DFT results

InGaZnO4 with an amorphous structure, O atom (neighbours Ga at 1.83 Å (which has 5 O), In at 2.08 Å (6 O), In at 2.25 Å (6 O)), defect-free, quenched sample 3, 1 eV broadening, energy scale calibrated to ZnO's measured peak by r2SCAN with a full core hole (remark: not checked against measurements; a learned potential made the glass) -> peak absorption cross section at the oxygen K edge (1st peak out of 3) 1.25 Mb, cross section at the 2nd of 3 maxima in the O K-edge NEXAFS 0.59 Mb, O K-edge absorption cross section at the 3rd of 3 peaks 0.58 Mb
amorphous In-Ga-Zn oxide (In:Ga:Zn = 1:1:2), O atom (neighbours Zn at 1.94 Å (which has 4 O), Zn at 2.10 Å (5 O), In at 2.18 Å (5 O), In at 2.30 Å (6 O)), defect-free, quenched sample 3, 1 eV broadening, energy scale calibrated to ZnO's measured peak by r2SCAN with a full core hole (remark: not checked against measurements; a learned potential made the glass) -> peak absorption cross section at the oxygen K edge (1st peak out of 2) 0.78 Mb, cross section at the 2nd of 2 maxima in the O K-edge NEXAFS 1.17 Mb
amorphous In-Ga-Zn oxide (In:Ga:Zn = 1:3:2), O atom (neighbours Ga at 1.87 Å (which has 4 O), Ga at 1.91 Å (4 O), Zn at 2.04 Å (4 O)), defect-free, quenched sample 2, 1 eV broadening, energy scale calibrated to ZnO's measured peak by LAK with a full core hole on r2SCAN geometries (remark: not checked against measurements; a learned potential made the glass) -> peak absorption cross section at the oxygen K edge (1st peak out of 3) 1.47 Mb, cross section at the 2nd of 3 maxima in the O K-edge NEXAFS 0.89 Mb, O K-edge absorption cross section at the 3rd of 3 peaks 0.41 Mb
amorphous In-Ga-Zn-O (In:Ga:Zn = 3:1:1), O atom (neighbours In at 2.14 Å (which has 6 O), In at 2.18 Å (5 O), In at 2.18 Å (6 O), In at 2.21 Å (5 O)), defect-free, quenched sample 1, 1 eV broadening, energy scale calibrated to ZnO's measured peak by r2SCAN with half a core hole (remark: not checked against measurements; a learned potential made the glass) -> peak absorption cross section at the oxygen K edge (1st peak out of 2) 1.11 Mb, cross section at the 2nd of 2 maxima in the O K-edge NEXAFS 0.88 Mb